- gaseous MeNHNH2, name: methylhydrazine: ωB97X-D3(BJ) zero-point energy correction 2.243 eV
- the aqueous equilibrium [Al(HO2)(H2O)5]²⁺ ⇌ [Al(HO2)(OH)(H2O)4]⁺ + H⁺, ligand, in any protonation state: peroxide: DLPNO-CCSD(T)/CBS//B3LYP-D4 plus ωB97M-V/SMD solvation with no outer waters and a literature proton hydration energy (remark: the same calculation in ωB97M-V/SMD missed its lab check; the method's mean absolute error on like measurements is 4.4 log units) acid ionization constant (pK_a) at 25 °C 1.3
- amorphous 3:1:2 indium-gallium-zinc oxide, In atom (bonded to 5 O at 2.04 to 2.32 Å), undefected host, quenched structure no. 5: r²SCAN (remark: such values missed their lab check, which had only other elements; a learned potential made the glass; the sign means little, as η is near 1) ¹¹⁵In quadrupole coupling C_Q (eQV_zz/h) -129 MHz, asymmetry ηQ of the quadrupole coupling tensor 0.91
- tetragonal (P42/nmc) ZrO2 with N on 3.12% of the anion sites and F on 3.12% of the anion sites, Zr32O60N2F2 supercell, zero stress: r2SCAN+rVV10 (remark: not checked against measurements) tr(ε∞)/3 5.13
- electron-impact fragmentation of AlH2(SiH3) gas into the cation AlH(SiH3)⁺ and the atomic anion H⁻: PBE0-D3(BJ)//ωB97X-D3(BJ) (remark: not checked against measurements) thermodynamic energy threshold E_thr at 0 K 9.42 eV
- aluminium nitride, lithium interstitial: HSE06 + a hydrogenic model with r2SCAN's band mass (remark: a lower state may be missing; the host's gap may be too narrow; this method missed its lab check) trap level Et − Ev (+/0) 5.53 eV, trap depth Ec − Et (+/0) 0.06 eV
- amorphous InGaZnO4 of low density (5.53 g/cm³), In atom (neighbours O at 2.10, 2.12, 2.18, 2.26 and 2.50 Å; nearest metal Ga at 2.99 Å; 1.72 Å from the defect) with the most spin in its sphere at an O vacancy (charge +1; the missing O was bonded to 3 In and 1 Ga; nearest metals In at 1.7 Å, Ga at 2.0 Å, In at 2.5 Å, In at 2.5 Å and Zn at 3.3 Å): LAK on r2SCAN geometries (remark: not checked against measurements; a learned potential made the glass; the isotropic part lacks core polarization; this form is never the stable one in HSE06) ¹¹⁵In Fermi contact hyperfine coupling 1758 MHz, ¹¹⁵In hyperfine coupling tensor principal component (smallest in magnitude) 1685 MHz, ¹¹⁵In hyperfine coupling tensor principal component (intermediate in magnitude) 1687 MHz, principal ¹¹⁵In hyperfine coupling constant of greatest magnitude 1903 MHz
- gas-phase dissociative electron attachment e⁻ + SiCl(OEt) → Si(OEt) + Cl⁻: B2GP-PLYP-D3(BJ)//ωB97X-D3(BJ) (remark: not checked against measurements) thermodynamic energy threshold E_thr at 0 K 1.08 eV
- freestanding (100)-oriented ZrO2 thin film 8 cation layers thick, cut from the ferroelectric orthorhombic Pca2_1 phase, c as the polar axis, lateral cell dimensions optimized, areas of the unrelaxed slab, no adsorbates: r2SCAN+rVV10 (remark: not checked against measurements; the film left that phase as it relaxed, and what it became depends on the search) ECN of cation layer 1 from each surface, averaged over the two sides 5.1, ECN of cation layer 2 from each surface, averaged over the two sides 6.2, ECN of cation layer 3 from each surface, averaged over the two sides 6.6, ECN of cation layer 4 from each surface, averaged over the two sides 6.6
- fragmentation of gas-phase MoCl4(NH2)⁺ to NH2⁺ and neutral MoCl4: ωB97M-V//ωB97X-D3(BJ) (remark: not checked against measurements) dissociation energy (T = 0 K) 3.95 eV
- gaseous ScCl3(NHMe2)⁻, doublet, anion of: trichloro(dimethylamine)scandium: ωB97X-D3(BJ) maximum bond angle θ(Cl-Sc-N) 136 degrees
- hydroxylated rutile SnO2(110), with 4.7 terminal OH and 4.7 bridging OH per nm², Cl atom (in ClMoO2; bonded to Mo) of the adsorbed product of the step O-H* + MoO2Cl2 → O-MoO2Cl* + HCl, coverage 0.78 per nm²: r2SCAN+rVV10 (remark: the product may have lower forms) Cl–Mo bond length 2.29 Å, height along the surface normal, measured from the adsorbate-free slab's topmost heavy atom 2.7 Å
- Zr3Hg (Pm-3n), r2SCAN structure: r2SCAN + SOC + Boltzmann transport with a constant mean free path (remark: not checked against measurements) orbital contribution to the transverse MR ratio (3-axis avg., B·λ = 100 T·nm) 1.7 %, orbital contribution to the transverse MR ratio (3-axis avg., B·λ = 1000 T·nm) 44 %, orbital Δρ∥/ρ0 averaged over three axes at Bℓ = 100 T·nm 0.88 %, orbital Δρ∥/ρ0 averaged over three axes at Bℓ = 1000 T·nm 22 %
- thermal ALD of IrSi on Si-terminated IrSi(011) (axes b < a < c) from Ir(acac)3, then Si3H8, doses: 10 Pa for 2 s then 100 Pa for 10 s, with 5 s purges, acac: acetylacetonate: a mean-field microkinetic model on RPBE//rev-vdW-DF2 (worse than guessing on published processes) (remark: this model missed its lab check; growth from the precursor alone may be false; the model has no sink for the precursor's carbon, so any that stays limits growth; no growth of IrSi; that may be false, as this functional puts deposition too far uphill) net Ir growth per cycle at 100 °C 0.00 atoms/nm², net Si growth per cycle at 100 °C 0.00 atoms/nm², net Ir growth per cycle at 200 °C 0.00 atoms/nm², net Si growth per cycle at 200 °C 0.00 atoms/nm², net Ir growth per cycle at 400 °C 0.00 atoms/nm², net Si growth per cycle at 400 °C 0.00 atoms/nm²
- splitting of chemisorbed WCl2 into adsorbed WCl and a chlorine adatom on Si-terminated WSi2(112) with the tetragonal structure: harmonic transition-state theory on r2SCAN+rVV10//rev-vdW-DF2 (remark: the same calculation in rev-vdW-DF2 missed its lab check on barriers) log10 of the rate constant of the forward reaction in s⁻¹ at 200 °C 12.2, log10 of the rate constant of the forward reaction in s⁻¹ at 300 °C 12.3, log10 of the rate constant of the forward reaction in s⁻¹ at 400 °C 12.3, log10 kb (s⁻¹ per site, unit coverages) at 300 °C 8.5
- TiN(111) with a full monolayer of O at the next-layer N lattice sites and 1/3 ML H bonded to O, reaction OH* + BuSH → SBu* + H2O (BuSH = butanethiol), 10 Pa gas pressure, 0.93 nm² cell: transition-state theory on rev-vdW-DF2//r2SCAN+rVV10 (remark: this method missed its lab check on sticking probabilities) log10 of the site-normalised net rate (s⁻¹) at 150 °C, parallel reactions not considered -28.0, log10 of the site-normalised net rate (s⁻¹) at 250 °C, parallel reactions not considered -22.9, log10 of the site-normalised net rate (s⁻¹) at 350 °C, parallel reactions not considered -19.4, log10 of the site-normalised net rate (s⁻¹) at 450 °C, parallel reactions not considered -16.9